## WTi5 (R32)
DFT (r2SCAN) results
density of states within about 0.2 eV of the Fermi level: 1.229 states/eV per atom

## ordered Ti$_3$Ge$_{0.5}$Si$_{0.5}$ (P$\bar{6}$m2, no. 187)
DFT (r2SCAN) results
calculated band gap: 0.00 eV

## HgSbP (Cm, no. 8), uniaxial strain ε = -0.8% along [010]
r²SCAN-L results
density of states within about 0.2 eV of the Fermi level: 0.057 states/eV per atom

## MoVS$_4$ (P$\bar{6}$m2, no. 187)
DFT (PBEsol) results
magnetic moment: 0.13 μB per atom